Calculated properties

| Compound | Space group | System | Functional | Remark | Result |
|---|---|---|---|---|---|
| Ge | No. 227 | Hf dopant on the Ge lattice site at the Shockley partial with 30° between its line and Burgers vector, Burgers vector 1/6⟨112⟩, line along ⟨110⟩, glide plane (111), core structure: glide set, with its core atoms paired along the line, one defect per 16.1 Å of line | HSE06 on r²SCAN geometries | the same calculation in r2SCAN missed its lab check in Si; an electronic state is unsure | binding energy to the dislocation (positive if they attract, charge 0) 1.11 eV |
| an adlayer of atomic Ta on Si-terminated TaSi2(10-12) | - | 1.53 nm² cell | RPBE//rev-vdW-DF2 | not checked against measurements; the surface itself rearranges; lies above a mixture of thinner and denser layers in rev-vdW-DF2; may be far too high, as forms that rebuild the surface were set aside | mean formation energy per adsorbate (5.9 per nm², against Ta(s)) 0.33 eV; mean formation energy per adsorbate (9.8 per nm², against Ta(s)) 0.53 eV; mean formation energy per adsorbate (15.7 per nm², against Ta(s)) 0.33 eV |
| reaction Ti(CH3)2(Cp)* → Ti(CH3)(Cp)* + CH3* on N/Ti-terminated TiN(100) | - | - | optB88-vdW//rev-vdW-DF2 | the same calculation in rev-vdW-DF2 missed its lab check | activation barrier from the adsorbed reactant 1.13 eV |
| aqueous conversion of [Ni(C2H4NO2)2(H2O)2] (octahedral, triplet, ligand bound by 2 amine N and 2 carboxyl O) to [Ni(C2H4NO2)2(H2O)3] (octahedral, triplet, ligand bound by 2 amine N and 1 carboxyl O) | - | balanced by liquid water; ligand, in any protonation state: glycinate | PBE0-D3(BJ)/SMD//B3LYP-D4 with no outer waters | not checked against measurements | standard Gibbs energy change at 25 °C 24.3 kJ/mol |